{"compound": "AlCl3 adsorbed on fluorinated rutile TiO2(110), with 5.2 terminal F and 5.2 bridging F per nm²", "system": "coverage 0.87 per nm², intact", "method": "r2SCAN+rVV10", "remark": "the gap nearly closes, so it's sensitive to the cell and method; the surface is metastable, as it has a lower form", "min. d(Al–F), adsorbate Al to surface F [angstrom]": 1.82, "largest change in Al–Cl bond distance upon adsorption [angstrom]": 0.050}
{"compound": "AlCl3 adsorbate on an AlN(10-10) slab whose top Al each carry one F and whose top N each carry one H", "system": "molecularly adsorbed at 1.08 per nm²", "method": "r2SCAN+rVV10", "min. d(Al–F), adsorbate Al to surface F [angstrom]": 1.86, "N-H(surf)···Cl hydrogen bond length (shortest, H···Cl) [angstrom]": 2.58, "largest change in Al–Cl bond distance upon adsorption [angstrom]": 0.052}
{"compound": "AlMe2(OiPr) adsorbed on Si(100)-(2×1), with one F on each dimer atom", "system": "molecularly adsorbed at 0.85 per nm²", "method": "r2SCAN+rVV10", "remark": "at best metastable, as a reacted form is lower in r2SCAN+rVV10", "min. d(Al–F), adsorbate Al to surface F [angstrom]": 1.86, "min. d(O–Si), adsorbate O to surface Si [angstrom]": 1.76, "largest change in Al–O bond distance upon adsorption [angstrom]": 0.190, "largest change in C–O bond distance upon adsorption [angstrom]": 0.111, "largest-magnitude change in C-C bond length on adsorption (signed) [angstrom]": -0.012}